Simulation summary

| Formula | Space group | Case | Functional | Result |
|---|---|---|---|---|
| c-BN | - | uniaxial [001] strain of +2%, laterally clamped | PET-MAD-S 1.6 (machine-learned potential) | energy relative to the unstrained structure 5.313 meV atom⁻¹; uniaxial tensile stress (negative in compression) 14.41 GPa |
| BaPbBO3Br | P3 | -1.2% biaxial strain in the (0001) plane | MACE-MPA-0 (machine-learned potential) | energy relative to the unstrained structure 1.768 meV atom⁻¹; ⟨σ_∥⟩ (tension positive) -0.958 GPa |
| CeFeGe₃ | No. 107 | +1% uniaxial deformation along [001] | GGA-PBEsol | energy relative to the unstrained structure 0.675 meV atom⁻¹; uniaxial tensile stress (negative in compression) 1.396 GPa |
| Si₆GeC₅ | No. 157 | shear strain of +3% between the [11̄00] and [0001] directions | GGA-PBEsol | energy relative to the unstrained structure 3.778 meV atom⁻¹; τ 3.439 GPa |
| D022 NbNi₃ | - | +1% uniaxial deformation along [001] | PET-OMat-S (machine-learned potential) | energy relative to the unstrained structure 0.617 meV atom⁻¹; uniaxial tensile stress (negative in compression) 1.675 GPa |
| BiO2 | C2/c | +3% uniaxial strain along [001] | PET-MAD-S 1.6 (machine-learned potential) | energy relative to the unstrained structure 3.855 meV atom⁻¹; uniaxial tensile stress (negative in compression) 2.720 GPa |
| In₄P₃Sb | No. 38 | under biaxial strain of +1.5% in the (100) plane | GFN1-xTB (tight binding) | energy relative to the unstrained structure 3.788 meV atom⁻¹; ⟨σ_∥⟩ (tension positive) 1.432 GPa |
| 8H-SiC | - | +1.5% uniaxial deformation along [0001] | r2SCAN meta-GGA | energy relative to the unstrained structure 4.024 meV atom⁻¹; uniaxial tensile stress (negative in compression) 8.293 GPa |